First-principles data

compound, symmetry, system, functional, remark, result
AlInCdO4, R3m, "(11-20) surface plane, film thickness 5.0 Å", DFT (PBE), -, ionization potential (IP) 5.59 eV
WVGe2Si2, P4/mmm, "(110) surface plane, film thickness 4.6 Å", PET-OMAD-S (machine-learned potential), -, surface energy per unit area 1.81 J m-2
C49 HfSi2, Cmcm, "(100) surface, 5.5 Å film", DFT (PBEsol), -, surface energy per unit area 2.22 J m-2
ZnCd4MgSe6, Pm, "substitutional Te on the Se site (Te(Se)) (site 2 of 6), site fraction 1/12", MACE-MPA-0 (machine-learned potential), -, substitution energy 0.52 eV
HfTiSr2O6, I4/m, -, RPBE, doubtful: it includes the strain energy of another functional's geometry, ΔEf -3.06 eV atom⁻¹
barium aluminum niobate, P4/mmm, "neutral O vacancy (V(O)) (next to 1 Al and 1 Nb), 30 atoms per supercell, pure elements as reference", AM05, doubtful: it includes the strain energy of another functional's geometry, formation energy E_f 5.49 eV
Sn3Si, I-42d, "(110) surface, 5.6 Å film", DFT (PBEsol), -, average distance from each atom to its closest neighbor 2.851 Å; slab thickness d between the centres of the outermost atoms 3.557 Å; separation of the closest pair of atoms 2.774 Å
InGaAlAs3, Imm2, "(010) surface, 8.2 Å film", DFT (r2SCAN), -, ionization potential (IP) 5.26 eV
ScAlO3, P3m1, "sheet, 1 ML", vdW-DF, doubtful: it includes the strain energy of another functional's geometry, ΔEf -3.25 eV atom⁻¹
YLu2LaO6, Pm, -, SevenNet-l3i5+D3(BJ) (machine-learned potential), -, Voigt–Reuss–Hill shear modulus 46.78 GPa; Hill-averaged Young's modulus 126.1 GPa; ω_max(Γ) of the simulation cell 601.1 1/cm; ΔH_mix relative to La3YO6 (Pm) and Lu3YO6 (Pm) 22.28 meV per atom; isotropic Poisson ratio (VRH) 0.347; vL (polycrystal) 4.960 km s⁻¹
Mo2Si3C5, R3m, "substitutional Sb on the Si site (Sb(Si)) (site 3 of 3), site fraction 1/12", AM05, -, density of electronic states g(E) within roughly 0.4 eV on either side of the Fermi level 0.342 states/eV per atom
CuAgI2, P-4m2, -, DFT (PBEsol), doubtful, mean electronic dielectric constant ε∞ 6.235; isotropically averaged refractive index n(λ → ∞) 2.497
Pb5S4Te, C2/m, "(010) surface plane, film thickness 8.6 Å", hybrid DFT (HSE06), -, CBM depth below vacuum 3.26 eV
InGaAs2, P3m1, "(11-20) surface, 6.3 Å film", DFT (PBE), -, ionization potential (IP) 5.22 eV
Pb4Au3PdNa4, C222, -, DFT (PBEsol), -, density of electronic states g(E) within roughly 0.4 eV on either side of the Fermi level 0.311 states/eV per atom; ΔH_mix relative to NaAuPb (Fmmm) and NaPdPb (Fmmm) -7.066 meV per atom
SnSi3C4, P-43m, "neutral Sn vacancy, 64-atom cell, from the pure elements", SevenNet-l3i5 (machine-learned potential), -, formation energy E_f 4.68 eV
Zr2CN, P4/mmm, -, DFT (PBEsol), -, cell volume per atom 12.3 Å3/atom
calcium hydride fluoride, F-43m, -, HSE06@PBE, -, calculated bandgap 6.21 eV
Sn4SSe7, P3m1, "substitutional Cl on the Se site (Cl(Se)) (site 5 of 7), site fraction 1/21", r²SCAN+rVV10, doubtful, total magnetic moment per cell 0.148 Bohr magnetons; largest local magnetic moment (spin contribution) 0.011 Bohr magnetons
SnSiGe4N8, Pm, -, PET-OMAD-S (machine-learned potential), -, cell volume per atom 12.5 Å3/atom
HfMgP2, R-3m, "substitutional Se on the P site (Se(P)), site fraction 1/14", DFT (LDA), -, substitution energy -0.90 eV
wurtzite InN, P63mc, "(10-10) surface, 9.2 Å film", r²SCAN+rVV10, -, ionization potential (IP) 5.27 eV
ScVAs2Cl2, Pm, -, hybrid DFT (HSE06), -, calculated bandgap 1.08 eV
AlAg, P-6m2, "substitutional Si on the Al site (Si(Al)), 12.5% Si-doped, under -0.8% (0001) epitaxial strain", DFT (PBE), -, density of electronic states g(E) within roughly 0.4 eV on either side of the Fermi level 0.300 states/eV per atom